Compound, Case, Theory, log₁₀ of the forward rate constant kf (s⁻¹) at 200 °C, log₁₀ of the forward rate constant kf (s⁻¹) at 300 °C, log₁₀ of the forward rate constant kf (s⁻¹) at 400 °C, "log10 kb (s⁻¹ per site, unit coverages) at 300 °C"
the reaction Ru(cyclo[C(C(CH3)2)CHCHC(CH3)CHCH])(tmm)* → Ru(tmm)* + cyclo[C(C(CH3)2)CHCHC(CH3)CHCH]* on Ru(0001), tmm: trimethylenemethane, harmonic transition-state theory on RPBE//rev-vdW-DF2, 1.4, 3.3, 4.6, 1.0
the reaction CHCHC(O)CHCHC* → CCHCHC(O)CHC* + H* on Mo(110), -, harmonic transition-state theory on RPBE//rev-vdW-DF2, 6.2, 7.4, 8.3, 5.0